Calculated properties

| Compound | Symmetry | Method | Calculated least direct gap [eV] |
|---|---|---|---|
| PtCaSiO₅ | C2/c, No. 15 | HSE06 | 2.38 |